{"compound": "rhombohedral K4Ce3MnSe8", "space_group": "R-3m", "method": "HSE06", "computed bandgap [eV]": 1.18}